We ran DFT (PBEsol) on potassium metatantalate (space group R-3) and found that its energy relative to the Pm-3m phase is 42.29 meV per atom.

When Mg3ZnO4 (space group R-3m) is calculated with HSE12 (remark: doubtful: it includes the strain energy of another functional's geometry), the energy relative to the Pm-3m phase is 1.26 meV per atom.

When Zn3V (space group Cmcm) is calculated with TM (remark: doubtful: it includes the strain energy of another functional's geometry), the energy relative to the Pm-3m phase is 117.6 meV per atom.

When AuPd3 (space group I4/mmm) is calculated with EAM (force field), the energy relative to the Pm-3m phase is 1.60 meV per atom.

We ran EAM (force field) on Cu3Pt (space group I4/mmm) and found that its energy relative to the Pm-3m phase is -6.43 meV per atom.

When Pd3Pt (space group P-6m2) is calculated with HISS (remark: doubtful: it includes the strain energy of another functional's geometry), the energy relative to the Pm-3m phase is 21.54 meV per atom.

When InTi3 (space group I4/mmm) is calculated with DFT-LDA (remark: doubtful: it includes the strain energy of another functional's geometry), the energy relative to the Pm-3m phase is 1.41 meV per atom.

We ran PET-OMat-S (machine-learned potential) on PdAg3 (space group I4/mmm) and found that its energy relative to the Pm-3m phase is 2.04 meV per atom.

When Pt3Rh (space group Pmmm) is calculated with LDA (VWN) (remark: doubtful: it includes the strain energy of another functional's geometry), the energy relative to the Pm-3m phase is 2.69 meV per atom.